When AsH3 adsorbed on Ge(100)-(2×1) with one OH and one H per dimer, all OH on the same side of the row (molecularly adsorbed at 0.78 per nm²) is calculated with HSE06-D3//r2SCAN+rVV10 (remark: not checked against measurements), the adsorption energy (negative if bound) is -0.39 eV.
When Mo(N(CH3)2)4 adsorbed on Si-terminated tetragonal MoSi2(112) is calculated with RPBE//rev-vdW-DF2 (remark: the same calculation in rev-vdW-DF2 missed its lab check; some starts fell apart, so it may be short-lived), the adsorption energy (negative if bound) is -0.29 eV.
When aniline adsorbed on GaAs(100)-(2×2), ending in As dimers with one H each (molecularly adsorbed at 0.78 per nm²) is calculated with r2SCAN+rVV10 (remark: not checked against measurements), the adsorption energy (negative if bound) is -0.55 eV.
We ran rev-vdW-DF2//r2SCAN+rVV10 on SiMe3(NMe2) adsorbed on GaN(10-10), with one NH2 on each top Ga and one H on each top N (coverage 1.01 per nm², intact) (remark: not checked against measurements) and found that its adsorption energy (negative if bound) is -0.51 eV.
When fluorine adatom on Si-terminated PtSi(011) (lattice axes b < a < c) bearing 10.1 preadsorbed Si atoms per square nanometre (slab cell with a surface area of 1.58 nm²) is calculated with optB88-vdW//rev-vdW-DF2 (remark: the same calculation in rev-vdW-DF2 missed its lab check on clean surfaces), the adsorption energy (negative if bound) is -5.54 eV and the change in adsorption energy from the clean surface (positive if weaker) is 0.11 eV.
When AlCl adsorbed on Al/Rh-terminated RhAl(110) precovered with 8.9 O per nm² (1.01 nm² cell) is calculated with r2SCAN+rVV10//rev-vdW-DF2 (remark: the same calculation in rev-vdW-DF2 missed its lab check on clean surfaces; the surface itself rearranges; the layer rearranges into a higher form than its reference, and a lower one may exist; may include a further rebuilding of the surface), the adsorption energy (negative if bound) is -5.05 eV and the change in adsorption energy from the clean surface (positive if weaker) is -1.49 eV.
We ran optB88-vdW//rev-vdW-DF2 on SiH3N(CH3)2_ad on the Si termination of tetragonal WSi2(112) already bearing Br adatoms at an areal density of 6.4 nm⁻² (slab cell with a surface area of 1.24 nm²) (remark: the same calculation in rev-vdW-DF2 missed its lab check on clean surfaces; the surface itself rearranges; the layer has a lower arrangement that the search missed) and found that its adsorption energy (negative if bound) is -0.57 eV.
When RuO4 adsorbed on CO-precovered Ru(0001) with 5.9 CO per nm² (slab cell with a surface area of 1.02 nm²) is calculated with r2SCAN+rVV10//rev-vdW-DF2 (remark: the same calculation in rev-vdW-DF2 missed its lab check on clean surfaces; an adsorbed state may be short-lived; it may split as it lands), the adsorption energy (negative if bound) is -4.78 eV.
We ran RPBE//rev-vdW-DF2 on Rh(C2H4)2(acac) adsorbed on the (111) facet of rhodium precovered with 5.1 C2H5 per square nanometre (1.57 nm² cell, acac: acetylacetonate) (remark: the same calculation in rev-vdW-DF2 missed its lab check on clean surfaces) and found that its adsorption energy (negative if bound) is 0.39 eV.
When CHF3 on bare TiN(111) (Ti termination) (molecularly adsorbed at 1.08 per nm²) is calculated with r2SCAN+rVV10 (remark: this method missed its lab check; the slab's magnetism is unchecked; the slab's magnetism is probably much exaggerated), the adsorption energy (negative if bound) is -0.26 eV.
We ran optB88-vdW//rev-vdW-DF2 on Mo(PhMe)2 adsorbed on Mo(110) precovered with 1.1 PhMe per nm² (slab cell with a surface area of 1.75 nm²) (remark: the same calculation in rev-vdW-DF2 missed its lab check on clean surfaces) and found that its adsorption energy (negative if bound) is -1.66 eV and its change in adsorption energy from the clean surface (positive if weaker) is 0.28 eV.
When CH3CHCHN(CH3)CH3 on the θ-CuAl2(101) surface terminated by Al and Cu is calculated with rev-vdW-DF2 (remark: this method missed its lab check), the adsorption energy (negative if bound) is -0.94 eV and the formation energy (against CH4(g), NH3(g) and H2(g)) is 4.05 eV.
When adsorbed NH2 on clean IrO2(110) (molecularly adsorbed at 0.83 per nm²) is calculated with rev-vdW-DF2 (remark: the same calculation in r2SCAN+rVV10 missed its lab check; the thin slab distorts), the adsorption energy (negative if bound) is -3.30 eV.
When AlCpI2 adsorbed on Al/Cu-terminated η2-CuAl(001) (axes b < c < a) is calculated with r2SCAN+rVV10//rev-vdW-DF2 (remark: the same calculation in rev-vdW-DF2 missed its lab check; an adsorbate's ring lies on the surface, and has nearly left its metal), the adsorption energy (negative if bound) is -2.62 eV and the formation energy (against Al(s), CH4(g), HI(g) and H2(g)) is 1.82 eV.
When Ir(hfac)(CO)2 adsorbed on Ir(111) precovered with 5.6 NH per nm² (1.61 nm² cell, hfac: hexafluoroacetylacetonate) is calculated with RPBE//rev-vdW-DF2 (remark: the same calculation in rev-vdW-DF2 missed its lab check on clean surfaces; the layer rearranges into a lower form than its reference; the layer has a lower arrangement that the search missed; the search may have missed a lower arrangement of the layer), the adsorption energy (negative if bound) is -0.46 eV.
When RuO4 on the fluorinated rutile TiO2(110) surface carrying 5.2 terminal and 5.2 bridging F atoms per nm² (molecularly adsorbed at 0.87 per nm²) is calculated with ωB97M-V//r2SCAN+rVV10 (remark: not checked against measurements; depends on the slab's thickness; the surface is metastable, as it has a lower form), the adsorption energy (negative if bound) is -0.36 eV.
When adsorbed H2 on CoSi(100) (mixed Co/Si termination, H precoverage 17.9 nm⁻²) (slab cell with a surface area of 1.17 nm²) is calculated with optB88-vdW//rev-vdW-DF2 (remark: the same calculation in rev-vdW-DF2 missed its lab check on clean surfaces), the adsorption energy (negative if bound) is -0.09 eV.
When acetic acid adsorbed on bare tetragonal SrTiO3(001), SrO-ended (molecularly adsorbed at 0.83 per nm²) is calculated with rev-vdW-DF2//r2SCAN+rVV10 (remark: the real surface's reconstruction is left out; at best metastable, as a reacted form is lower in r2SCAN+rVV10), the adsorption energy (negative if bound) is -1.67 eV.
When SiH3CH3* on Si-terminated TaSi2(10-12) precovered by CH3O* at 7.9 nm⁻² (slab cell with a surface area of 1.53 nm²) is calculated with optB88-vdW//rev-vdW-DF2 (remark: the same calculation in rev-vdW-DF2 missed its lab check on clean surfaces; the surface itself rearranges; the layer rearranges into a lower form than its reference; an adsorbed state may be short-lived; it may split as it lands; the layer has a lower arrangement that the search missed; the search may have missed a lower arrangement of the layer; may include a further rebuilding of the surface), the adsorption energy (negative if bound) is -0.36 eV.
We ran rev-vdW-DF2//r2SCAN+rVV10 on InMe3 adsorbed on fluorinated hexagonal La2O3(0001), with 15.0 F per nm² (molecularly adsorbed at 0.83 per nm²) (remark: not checked against measurements; one of several forms of this termination; the surface is metastable, as it has a lower form) and found that its adsorption energy (negative if bound) is -0.82 eV.
We ran RPBE on adsorbed PH3 on clean RuO2(110) (molecularly adsorbed at 0.85 per nm²) (remark: the same calculation in r2SCAN+rVV10 missed its lab check; the slab's magnetism is unchecked; at best metastable, as a reacted form is lower in r2SCAN+rVV10) and found that its adsorption energy (negative if bound) is -0.94 eV.
When EtOH adsorbed on graphite(0001) (molecularly adsorbed at 0.77 per nm²) is calculated with RPBE-D3//r2SCAN+rVV10, the adsorption energy (negative if bound) is -0.32 eV.
When H2 adsorbed on Al-terminated Al3Ta(110) precovered with 2.9 I per nm² (slab cell with a surface area of 1.4 nm²) is calculated with RPBE//rev-vdW-DF2 (remark: the same calculation in rev-vdW-DF2 missed its lab check on clean surfaces), the adsorption energy (negative if bound) is 0.03 eV and the change in adsorption energy from the clean surface (positive if weaker) is 0.01 eV.
We ran rev-vdW-DF2 on atomic I on Si-terminated NbSi2(10-12) with 15.6 Si per nm² preadsorbed (slab cell with a surface area of 1.53 nm²) (remark: this method missed its lab check on clean surfaces; the surface itself rearranges; the layer rearranges into a lower form than its reference; an adsorbed state may be short-lived; the layer has a lower arrangement that the search missed; the layer is metastable) and found that its adsorption energy (negative if bound) is -2.74 eV and its change in adsorption energy from the clean surface (positive if weaker) is 0.07 eV.